First-principles data

Formula; Space group; System; Method; Vacuum work function [eV]
Fe2NbTi3; P4/mmm; (110) facet, 8.3 Å thick; MGGAC; 4.45
CsCl-type AlGd; -; (110) facet, 7.6 Å thick; HSE06 hybrid DFT; 3.55